When substitutional B on Si site 3 (2 Ti and 4 Si neighbors) in the film of the amorphous Ti0.33Si0.67/Si contact (sample 3) is calculated with HSE06 with spin–orbit coupling, the E_seg relative to the bulk is -0.57 eV and the ΔSBH for electrons is 0.01 eV.
We ran r2SCAN (on a learned potential's structure, mesh ang: 28, transmission mesh ang: 130) on a (10-13) Ru grain boundary containing one C atom in each of interstitial voids 1 and 2 and found that its specific resistance γR is 0.733 fΩ m².